Simulation summary

[LDA] trigonal TiPtS3Se in P3m1, (0001)-plane biaxial strain: -0.8%: DOS within ~0.2 eV of E_F = 0.297 states/eV per atom, E(ε) − E(0) = 1.373 meV per atom, mean biaxial stress (tension positive) = -1.442 GPa
[LDA] monoclinic MoAl in Cm: DOS within ~0.2 eV of E_F = 0.702 states/eV per atom
[PBEsol] BaMnAs in P4/nmm, on the lattice of BaMnP: DOS within ~0.2 eV of E_F = 0.631 states/eV per atom, near-E_F spin polarization = -21.60 %, largest on-site spin moment = 1.875 Bohr magnetons
[HSE06] hexagonal tantalum carbide in P-62m: DOS within ~0.2 eV of E_F = 0.338 states/eV per atom